{"formula": "PdV2O6", "sg": "C2/m", "xc": "TPSSh", "calculated lowest direct bandgap [eV]": 2.336}
{"formula": "Li1 S1 Sb1 Se1", "sg": "Pm", "case": "+3% shear strain between [001] and [010]", "xc": "r2SCAN meta-GGA", "strain energy [meV atom⁻¹]": 2.167, "shear stress component [GPa]": 0.247}
{"formula": "B2 rhodium aluminide", "case": "+2% uniaxial strain along [110], other dimensions held", "xc": "PET-OMat-S (machine-learned potential)", "remark": "without LO-TO splitting", "ω_max(Γ) [cm⁻¹]": 275}
{"formula": "Y2Rh3Ge (yttrium rhodium germanide)", "sg": "R-3m", "xc": "HSE06 hybrid DFT", "density of states within about 0.4 eV of the Fermi energy [states/eV per atom]": 0.404}
{"formula": "Ge2 Mo1 Si2 Ti1", "sg": "Amm2", "case": "-2% uniaxial strain along [001]", "xc": "DFT-LDA", "atomic volume [Å³ per atom]": 13.9}
{"formula": "intermetallic MoRuNi2", "sg": "I4/mmm", "xc": "HSE06 hybrid DFT", "calculated band gap [eV]": 0.00}
{"formula": "F2 Mn2 O1 Sr2 Te2", "sg": "I4/mmm", "case": "-1.5% uniaxial strain along [110], other dimensions held", "xc": "r2SCAN meta-GGA", "remark": "without LO-TO splitting", "ω_max(Γ) [cm⁻¹]": 373}
{"formula": "scandium(III) selenide", "sg": "Immm", "case": "+1% uniaxial strain along [010]", "xc": "r2SCAN meta-GGA", "atomic volume [Å³ per atom]": 24.7}
{"formula": "4H-germanium", "sg": "P63/mmc", "case": "-1.6% uniaxial strain along [11-20]", "xc": "HSE06 hybrid DFT", "calculated band gap [eV]": 0.56}
{"formula": "Ga4 P3 Sb1", "sg": "P-43m", "xc": "MS-PBEl", "atomic volume [Å³ per atom]": 22.6}
{"formula": "zinc silicon nitride", "sg": "R3m", "xc": "GGA-PBEsol", "average electron effective mass [m₀]": 0.22}
{"formula": "bismuth sodium titanate", "sg": "P4mm", "xc": "CAM-B3LYP+SOC", "calculated lowest direct bandgap [eV]": 6.976, "experimental value": "Na0.5Bi0.5TiO3 (alloy, R3c): optical gap 3.03 eV (ceramic, direct-gap Tauc plot, UV-visible Tauc plot)"}